Computed values

PBEsol run on Ti2VWN2 in P4mm, on the lattice of Ti2TaWN2 finished: electronic density of states near the Fermi level (within about 0.2 eV) = 0.712 states/eV per atom, ħω_p (directional average) = 4.460 eV, ħω_p,ab = 5.260 eV, ω_p ∥ c = 2.088 eV, mean ρ_0 × λ over crystal directions = 9.768 10⁻¹⁶ Ω m², product of resistivity and electron mean free path in the ab plane = 7.276 10⁻¹⁶ Ω m²
HSE06 run on strontium gallium thallium sulfide (SrGaTlS4) in P4/nbm (remark: without LO-TO splitting) finished: maximum zone-center phonon frequency (no LO-TO splitting) = 359 1/cm
r²SCAN0 run on C2INO in P-1 finished: theoretical minimum direct band gap = 4.480 eV
PBEsol run on Rh-Pt-Cu-Al compound Rh2PtCu2Al3 in Cmm2 finished: enthalpy of formation = -0.6 eV atom⁻¹
HSE06 run on In3GaAs3Sb in Pmm2, on the lattice of In3GaP3Sb (remark: without LO-TO splitting) finished: maximum zone-center phonon frequency (no LO-TO splitting) = 270 1/cm
r2SCAN run on PdPtGeSi in Pmc2_1, on the lattice of CoPtGeSi finished: mean nearest-neighbor separation = 2.383 Å, average nearest-neighbor distance at the 10-coordinate Pd site = 2.595 Å
PBEsol run on cesium rubidium sodium antimonide (Cs3RbNa2Sb2) in P3m1 finished: frequency of the lowest Γ-point optical mode (negative values denote imaginary frequencies) = 32.34 1/cm
MS1 run on TiMo2Pt in F-43m finished: mean atomic volume = 15 Å³ per atom